Calculated properties

formula  symmetry  functional  product of resistivity and electron mean free path along the least favourable axis [×10⁻¹⁶ Ω m²]
Mg<sub>8</sub>Pd<sub>2</sub>Ag  No. 12  DFT (r2SCAN)  16.2